DFT results

1. CeCoSb2 [P4/nmm], (100) surface, 6.5 Å film: PBEsol magnetic moment 0.11 μB/atom
2. In [P4132], (001) facet, 6.0 Å film: WC (remark: doubtful: it includes the strain energy of another functional's geometry) surface energy 0.43 J/m2 [expt.: In (phase not stated): mean surface energy = 0.674 J/m² (high temperature, printed temperature unit doubtful)]
3. AuAg4In [P3m1], (11-20) facet, 7.4 Å film: LDA (remark: doubtful: it includes the strain energy of another functional's geometry) surface energy 1.21 J/m2
4. RhTeBr, point defect V_Rh^× in a sheet, 36-atom cell, from the pure elements: SevenNet-0 (machine-learned potential) (remark: doubtful) formation energy 0.97 eV
5. HfTaSe2Te2 [P2/m], point defect Lu_Hf, 1 in 4: HSE06+D3(BJ) (remark: doubtful: it includes the strain energy of another functional's geometry) substitution energy -0.70 eV
6. Nb3Zn [Pm-3n], point defect V_Nb^×, 32-atom cell, Zn-rich: r²SCAN+SOC (remark: doubtful: it includes the strain energy of another functional's geometry) formation energy 1.95 eV
7. SnSeCNF [Pnma]: r²SCAN+rVV10 formation energy -0.59 eV/atom
8. NbRhCoGa [F-43m]: PET-OMat-S (machine-learned potential) lowest optical phonon at the zone centre (negative if imaginary) 169.2 cm⁻¹
9. double perovskite Ba2CdTeO6, point defect Cd_Ba^×, 30-atom cell, from the pure elements: SevenNet-l3i5 (machine-learned potential) (remark: doubtful: the cell's symmetry or starting geometry may have kept it from a lower structure) formation energy 5.92 eV
10. BaSr2Ag6 [P6/mmm], point defect V_Sr^×, 27-atom cell, from the pure elements: r²SCAN+D4 (remark: doubtful: it includes the strain energy of another functional's geometry) formation energy 2.84 eV
11. Si5Ge3N16 [P-1]: PBEsol (remark: doubtful: two programs disagree under PBEsol) formation energy -0.41 eV/atom
12. Sc3S4 [P-1], Te substituting for S (5-fold site), 1 in 16: r2SCAN density of states within about 0.4 eV of the Fermi level 0.321 states/eV per atom